DFT results

When Cu3NiZn2 [C2/m] is calculated with DFT (r2SCAN), the nickel electric field gradient (V_zz) is -1.14 ×10²¹ V/m², the quadrupole asymmetry parameter for nickel is 0.98, the absolute value of eQV_zz/h at the nickel nucleus is 4.46 MHz and the maximum nickel nuclear quadrupole resonance (NQR) frequency is 2.57 MHz.
When CuNaScTe3 [P21/m] is calculated with r2SCAN+rVV10, the sodium electric field gradient (V_zz) is 0.43 ×10²¹ V/m², the quadrupole asymmetry parameter for sodium is 0.01, the absolute value of eQV_zz/h at the sodium nucleus is 1.08 MHz, the maximum sodium nuclear quadrupole resonance (NQR) frequency is 0.540 MHz, the copper electric field gradient (V_zz) is -2.52 ×10²¹ V/m² and the quadrupole asymmetry parameter for copper is 0.74.
When C12H12I2N2Zn [C2/c] is calculated with r2SCAN+rVV10, the nitrogen electric field gradient (V_zz) is -5.93 ×10²¹ V/m², the quadrupole asymmetry parameter for nitrogen is 0.13, the absolute value of eQV_zz/h at the nitrogen nucleus is 2.93 MHz, the maximum nitrogen nuclear quadrupole resonance (NQR) frequency is 2.29 MHz, the zinc electric field gradient (V_zz) is -3.10 ×10²¹ V/m² and the quadrupole asymmetry parameter for zinc is 0.55.
When BaCo2Sn2 [C2/c] is calculated with DFT (r2SCAN), the barium electric field gradient (V_zz) is -4.70 ×10²¹ V/m², the quadrupole asymmetry parameter for barium is 0.88, the absolute value of eQV_zz/h at the barium nucleus is 26.8 MHz, the maximum barium nuclear quadrupole resonance (NQR) frequency is 15.0 MHz, the cobalt electric field gradient (V_zz) is 2.97 ×10²¹ V/m² and the quadrupole asymmetry parameter for cobalt is 0.70.
When Ag2O4Te [Pbam] is calculated with DFT (r2SCAN), the silver electric field gradient (V_zz) is -4.40 ×10²¹ V/m², the quadrupole asymmetry parameter for silver is 0.05, the tellurium electric field gradient (V_zz) is -26.5 ×10²¹ V/m² and the quadrupole asymmetry parameter for tellurium is 0.44.
We ran r2SCAN+rVV10 on PuRbRhS3 [P21/m] and found that its rubidium electric field gradient (V_zz) is -3.28 ×10²¹ V/m², its quadrupole asymmetry parameter for rubidium is 0.21, its absolute value of eQV_zz/h at the rubidium nucleus is 10.6 MHz, its maximum rubidium nuclear quadrupole resonance (NQR) frequency is 5.34 MHz, its rhodium electric field gradient (V_zz) is 7.44 ×10²¹ V/m² and its quadrupole asymmetry parameter for rhodium is 0.60.
When Pt2Sc2Zr [P4/mbm] is calculated with DFT (r2SCAN), the scandium electric field gradient (V_zz) is -3.10 ×10²¹ V/m², the quadrupole asymmetry parameter for scandium is 0.89, the absolute value of eQV_zz/h at the scandium nucleus is 16.5 MHz, the maximum scandium nuclear quadrupole resonance (NQR) frequency is 3.23 MHz, the zirconium electric field gradient (V_zz) is 8.01 ×10²¹ V/m² and the quadrupole asymmetry parameter for zirconium is 0.00.
We ran r2SCAN+rVV10 on Cs4H6Sr [R-3c] and found that its strontium electric field gradient (V_zz) is 0.28 ×10²¹ V/m², its quadrupole asymmetry parameter for strontium is 0.00, its absolute value of eQV_zz/h at the strontium nucleus is 2.07 MHz, its maximum strontium nuclear quadrupole resonance (NQR) frequency is 0.345 MHz, its hydrogen electric field gradient (V_zz) is 0.132 ×10²¹ V/m² and its quadrupole asymmetry parameter for hydrogen is 0.31.
We ran DFT (r2SCAN) on Ag2S6SbV3 [Amm2] and found that its silver electric field gradient (V_zz) is -5.46 ×10²¹ V/m², its quadrupole asymmetry parameter for silver is 0.71, its antimony electric field gradient (V_zz) is 46.8 ×10²¹ V/m², its quadrupole asymmetry parameter for antimony is 0.01, its absolute value of eQV_zz/h at the antimony nucleus is 614 MHz and its maximum antimony nuclear quadrupole resonance (NQR) frequency is 184 MHz.
When K6OTe2 [P-3m1] is calculated with r2SCAN+rVV10, the potassium electric field gradient (V_zz) is -3.74 ×10²¹ V/m², the quadrupole asymmetry parameter for potassium is 0.44, the absolute value of eQV_zz/h at the potassium nucleus is 5.46 MHz, the maximum potassium nuclear quadrupole resonance (NQR) frequency is 2.82 MHz, the oxygen electric field gradient (V_zz) is 3.26 ×10²¹ V/m² and the quadrupole asymmetry parameter for oxygen is 0.00.
We ran DFT (r2SCAN) on ordered ZrCu2Ga0.5Al0.5 [P-3m1] and found that its zirconium electric field gradient (V_zz) is -1.92 ×10²¹ V/m², its quadrupole asymmetry parameter for zirconium is 0.00, its absolute value of eQV_zz/h at the zirconium nucleus is 8.16 MHz, its maximum zirconium nuclear quadrupole resonance (NQR) frequency is 2.45 MHz, its gallium electric field gradient (V_zz) is 6.54 ×10²¹ V/m² and its quadrupole asymmetry parameter for gallium is 0.00.
When AsPtTe2Y4 [P2/m] is calculated with r2SCAN+rVV10, the arsenic electric field gradient (V_zz) is 0.99 ×10²¹ V/m², the quadrupole asymmetry parameter for arsenic is 0.04, the absolute value of eQV_zz/h at the arsenic nucleus is 7.42 MHz and the maximum arsenic nuclear quadrupole resonance (NQR) frequency is 3.71 MHz.
We ran r2SCAN+rVV10 on BiCl6MgNa [P-31c] and found that its sodium electric field gradient (V_zz) is 0.012 ×10²¹ V/m², its quadrupole asymmetry parameter for sodium is 0.00, its absolute value of eQV_zz/h at the sodium nucleus is 0.031 MHz, its maximum sodium nuclear quadrupole resonance (NQR) frequency is 0.015 MHz, its bismuth electric field gradient (V_zz) is 4.56 ×10²¹ V/m² and its quadrupole asymmetry parameter for bismuth is 0.00.
We ran r2SCAN+rVV10 on Ac3CeCs3S8 [R-3m] and found that its cesium electric field gradient (V_zz) is -11.3 ×10²¹ V/m², its quadrupole asymmetry parameter for cesium is 0.16, its absolute value of eQV_zz/h at the cesium nucleus is 0.938 MHz, its maximum cesium nuclear quadrupole resonance (NQR) frequency is 0.201 MHz, its cerium electric field gradient (V_zz) is 8.06 ×10²¹ V/m² and its quadrupole asymmetry parameter for cerium is 0.00.
When Ag4Mg2SrZn [R-3m] is calculated with DFT (r2SCAN), the strontium electric field gradient (V_zz) is -1.83 ×10²¹ V/m², the quadrupole asymmetry parameter for strontium is 0.00, the absolute value of eQV_zz/h at the strontium nucleus is 13.5 MHz, the maximum strontium nuclear quadrupole resonance (NQR) frequency is 2.24 MHz, the magnesium electric field gradient (V_zz) is 1.10 ×10²¹ V/m² and the quadrupole asymmetry parameter for magnesium is 0.00.
When Au3Bi2Sb [Cmcm] is calculated with r2SCAN+rVV10, the bismuth electric field gradient (V_zz) is 5.85 ×10²¹ V/m², the quadrupole asymmetry parameter for bismuth is 0.77, the absolute value of eQV_zz/h at the bismuth nucleus is 59.7 MHz, the maximum bismuth nuclear quadrupole resonance (NQR) frequency is 9.46 MHz, the antimony electric field gradient (V_zz) is -4.03 ×10²¹ V/m² and the quadrupole asymmetry parameter for antimony is 0.38.
When Sc3MgIr8 [P3m1] is calculated with DFT (r2SCAN), the magnesium electric field gradient (V_zz) is -0.25 ×10²¹ V/m², the quadrupole asymmetry parameter for magnesium is 0.00, the absolute value of eQV_zz/h at the magnesium nucleus is 1.21 MHz and the maximum magnesium nuclear quadrupole resonance (NQR) frequency is 0.363 MHz.
When Br3HgU [R-3] is calculated with r2SCAN+rVV10, the bromine electric field gradient (V_zz) is -10.8 ×10²¹ V/m², the quadrupole asymmetry parameter for bromine is 0.29, the absolute value of eQV_zz/h at the bromine nucleus is 80.8 MHz and the maximum bromine nuclear quadrupole resonance (NQR) frequency is 41.0 MHz.
We ran DFT (r2SCAN) on BaNi2SnSb [P4/nmm] and found that its antimony electric field gradient (V_zz) is 5.01 ×10²¹ V/m², its quadrupole asymmetry parameter for antimony is 0.00, its absolute value of eQV_zz/h at the antimony nucleus is 65.8 MHz and its maximum antimony nuclear quadrupole resonance (NQR) frequency is 19.7 MHz.
We ran DFT (r2SCAN) on Cs2Nb2O7Sr [C2/m] and found that its cesium electric field gradient (V_zz) is 8.25 ×10²¹ V/m², its quadrupole asymmetry parameter for cesium is 0.01, its absolute value of eQV_zz/h at the cesium nucleus is 0.684 MHz, its maximum cesium nuclear quadrupole resonance (NQR) frequency is 0.147 MHz, its strontium electric field gradient (V_zz) is 0.67 ×10²¹ V/m² and its quadrupole asymmetry parameter for strontium is 0.33.
We ran DFT (r2SCAN) on AsTiZr [I4/mmm] and found that its zirconium electric field gradient (V_zz) is -5.99 ×10²¹ V/m², its quadrupole asymmetry parameter for zirconium is 0.00, its absolute value of eQV_zz/h at the zirconium nucleus is 25.5 MHz, its maximum zirconium nuclear quadrupole resonance (NQR) frequency is 7.65 MHz, its titanium electric field gradient (V_zz) is -3.03 ×10²¹ V/m² and its quadrupole asymmetry parameter for titanium is 0.04.
We ran DFT (r2SCAN) on FO12Sc3Se4 [P63] and found that its scandium electric field gradient (V_zz) is 3.38 ×10²¹ V/m², its quadrupole asymmetry parameter for scandium is 0.44, its absolute value of eQV_zz/h at the scandium nucleus is 18.0 MHz, its maximum scandium nuclear quadrupole resonance (NQR) frequency is 3.78 MHz, its fluorine electric field gradient (V_zz) is -6.42 ×10²¹ V/m² and its quadrupole asymmetry parameter for fluorine is 0.00.
When C16H13BBrNO2 [P21] is calculated with r2SCAN+rVV10, the boron electric field gradient (V_zz) is 2.89 ×10²¹ V/m², the quadrupole asymmetry parameter for boron is 0.62, the absolute value of eQV_zz/h at the boron nucleus is 2.84 MHz, the maximum boron nuclear quadrupole resonance (NQR) frequency is 1.51 MHz, the nitrogen electric field gradient (V_zz) is -9.30 ×10²¹ V/m² and the quadrupole asymmetry parameter for nitrogen is 0.22.
We ran DFT (r2SCAN) on CaP3Ru4 [P4/mmm] and found that its calcium electric field gradient (V_zz) is -2.34 ×10²¹ V/m², its quadrupole asymmetry parameter for calcium is 0.00, its absolute value of eQV_zz/h at the calcium nucleus is 2.31 MHz, its maximum calcium nuclear quadrupole resonance (NQR) frequency is 0.496 MHz, its ruthenium electric field gradient (V_zz) is 2.60 ×10²¹ V/m² and its quadrupole asymmetry parameter for ruthenium is 0.45.
When Na6O5Zr [I4mm] is calculated with DFT (r2SCAN), the zirconium electric field gradient (V_zz) is 11.4 ×10²¹ V/m², the quadrupole asymmetry parameter for zirconium is 0.00, the absolute value of eQV_zz/h at the zirconium nucleus is 48.3 MHz and the maximum zirconium nuclear quadrupole resonance (NQR) frequency is 14.5 MHz.
When Sc6Ge2SbTe3 [C2/m] is calculated with DFT (r2SCAN), the germanium electric field gradient (V_zz) is -0.77 ×10²¹ V/m², the quadrupole asymmetry parameter for germanium is 0.88, the absolute value of eQV_zz/h at the germanium nucleus is 3.64 MHz, the maximum germanium nuclear quadrupole resonance (NQR) frequency is 0.566 MHz, the antimony electric field gradient (V_zz) is 1.17 ×10²¹ V/m² and the quadrupole asymmetry parameter for antimony is 0.33.
We ran DFT (r2SCAN) on BGe2Zr6 [P-62m] and found that its germanium electric field gradient (V_zz) is 6.01 ×10²¹ V/m², its quadrupole asymmetry parameter for germanium is 0.00, its absolute value of eQV_zz/h at the germanium nucleus is 28.5 MHz, its maximum germanium nuclear quadrupole resonance (NQR) frequency is 4.75 MHz, its boron electric field gradient (V_zz) is -0.83 ×10²¹ V/m² and its quadrupole asymmetry parameter for boron is 0.00.
When Sr2Cu3Ga5 [P-4m2] is calculated with DFT (r2SCAN), the strontium electric field gradient (V_zz) is -1.78 ×10²¹ V/m², the quadrupole asymmetry parameter for strontium is 0.20, the absolute value of eQV_zz/h at the strontium nucleus is 13.1 MHz and the maximum strontium nuclear quadrupole resonance (NQR) frequency is 2.18 MHz.
When Rb6InBi3 [P21/m] is calculated with r2SCAN+rVV10, the indium electric field gradient (V_zz) is 21.3 ×10²¹ V/m², the quadrupole asymmetry parameter for indium is 0.20, the absolute value of eQV_zz/h at the indium nucleus is 397 MHz and the maximum indium nuclear quadrupole resonance (NQR) frequency is 65.9 MHz.
When Nb2S10Si [P21212] is calculated with r2SCAN+rVV10, the silicon electric field gradient (V_zz) is 1.89 ×10²¹ V/m² and the quadrupole asymmetry parameter for silicon is 0.99.
We ran r2SCAN+U on Cr3CsO8 [Pnma] and found that its cesium electric field gradient (V_zz) is -1.62 ×10²¹ V/m², its quadrupole asymmetry parameter for cesium is 0.71, its absolute value of eQV_zz/h at the cesium nucleus is 0.134 MHz and its maximum cesium nuclear quadrupole resonance (NQR) frequency is 0.027 MHz.
We ran DFT (r2SCAN) on As4Co6Zn [P-6m2] and found that its zinc electric field gradient (V_zz) is -0.18 ×10²¹ V/m², its quadrupole asymmetry parameter for zinc is 0.00, its absolute value of eQV_zz/h at the zinc nucleus is 0.544 MHz and its maximum zinc nuclear quadrupole resonance (NQR) frequency is 0.163 MHz.